RbNa2As in Pmmn | r2SCAN+rVV10 | electron DOS effective mass 0.12 mₑ | effective conduction band density of states (300 K) 1.1e+18 cm⁻³ | ΔE to next CB 0.92 eV | effective mass of holes 1.2 mₑ | effective hole mass for density of states calculations 3.0 mₑ | Nv at room temperature 1.3e+20 cm⁻³
silicon pyrophosphate in P6_3/m | r2SCAN | electron DOS effective mass 0.53 mₑ | effective conduction band density of states (300 K) 9.7e+18 cm⁻³ | ΔE to next CB 1.05 eV | effective mass of holes 2.8 mₑ | effective hole mass for density of states calculations 5.3 mₑ | Nv at room temperature 3.1e+20 cm⁻³